Calculated properties

clean W(110) surface, (cyclopentadienyl)tris(dimethylamido)hafnium adsorbed on a full inhibitor layer of methanethiol (bound by MeSH → CH3S* + ½ H2; 8.1 per nm²), less one molecule per cell,, 1.48 nm² cell, gas at 10 Pa
functional: transition-state theory on r²SCAN+rVV10
remark: not checked against measurements; the reference layer relaxed to a lower form; with estimated vibrations
log10 of the equilibrium site occupancy (fraction of sites) by the intact molecule at 250 °C, neglecting reactions: -9.1